Simulation summary

With r2SCAN meta-GGA, we obtain for MoFeIr<sub>2</sub> in No. 119 (remark: without LO-TO splitting) a highest Γ-point phonon frequency of 202 1/cm.
With HSE06 hybrid DFT, we obtain for InAl<sub>4</sub>NAs<sub>4</sub> in No. 44 (remark: without LO-TO splitting) a highest Γ-point phonon frequency of 483 1/cm.